We ran HSE06 on r2SCAN+rVV10 geometries on monolayer SiGeS<sub>2</sub> in the SnS structure, Si and S on top, Ge and S at the bottom (without the polar distortion, lattice held at that of the polar form) (remark: not checked against measurements) and found that its E<sub>tot</sub> w.r.t. the polar form is 1229.66 meV per 4-atom cell.

We ran LDA on monolayer GeSe in the SnS structure (at -1% biaxial strain, in a form that is relaxed from a start with the two planes slid opposite ways, and the metals close together between the chalcogens, on the polar form's lattice) (remark: not checked against measurements) and found that its E<sub>tot</sub> w.r.t. the polar form is 130.91 meV per 4-atom cell.